Simulation summary

Within r2SCAN+rVV10, Cs2GeF6 (110) [Fm-3m] grown on YF3 (010) [Pnma] is found to have an interfacial work of separation of 0.392 J m-2, a shortest nearest-neighbor distance across the interface of 2.40 angstrom and an interfacial dipole of -1.26 eV.

bilayer SrB2Se6 was studied in r2SCAN+rVV10 (remark: this method failed a lab check: work of separation), where its work of adhesion equals 0.435 J m-2.

Within r2SCAN+rVV10, LiTl (100) [Pm-3m] grown on TiIr3 (100) [Pm-3m] is found to have an interfacial work of separation of 3.12 J m-2, a shortest nearest-neighbor distance across the interface of 2.52 angstrom and a contact potential difference Φ(LiTl) − Φ(TiIr3) of -2.30 eV.

Within r2SCAN+rVV10, CaNb2O4 (100) [Pbcm] grown on AgLaOS (001) [P4/nmm] is found to have a shortest nearest-neighbor distance across the interface of 2.76 angstrom.

Within r2SCAN+rVV10 with HSE06 band edges, Pm-3m AuZn(110) on P-4m2 InGaP2(112) [zincblende (110)] (remark: this method failed a lab check: a barrier's change between two metals on one substrate) is found to have an n-type SBH of 0.917 eV and a p-type SBH of 0.863 eV.

ZrTe3 (001) [P21/m] grown on MgF2 (100) [P42/mnm] was studied in r2SCAN+rVV10, where its shortest nearest-neighbor distance across the interface equals 3.19 angstrom and its interfacial dipole equals -0.199 eV.

La3AsO6 [Cmc21] was studied in DFT-HSE06, where its calculated band gap equals 4.42 eV.

the Zn0.6875Mg0.3125Se/ZnSe heterojunction (substrate: GaAs(001)) was studied in HSE06 with spin–orbit coupling, where its ΔE_c (ZnSe relative to Zn0.6875Mg0.3125Se) equals -0.0438 eV, its ΔE_v (Zn0.6875Mg0.3125Se relative to ZnSe) equals -0.229 eV, its calculated band gap E_g of Zn0.6875Mg0.3125Se equals 2.59 eV and its calculated band gap E_g of ZnSe equals 2.32 eV.